Calculated properties

Compound; Symmetry; Case; Method; Remark; Result
Hg2Zn2Se3Te; Cm; (001) plane strained biaxially by +2.4%; HSE06; -; theoretical bandgap energy 0.6 eV
InGaSe2; C2/c; -; MACE-MPA-0 (machine-learned potential); without LO-TO splitting; highest phonon wavenumber at q = 0 (without LO–TO splitting) 255 cm^-1